DFT results

Na₃RuO₄ [C2/m], T/K = 600; DFT-r2SCAN; lattice thermal conductivity within one 100 nm grain (a): 1.3 W/(m K); lattice thermal conductivity within one 100 nm grain (b): 1.1 W/(m K); lattice thermal conductivity within one 100 nm grain (c): 1.3 W/(m K)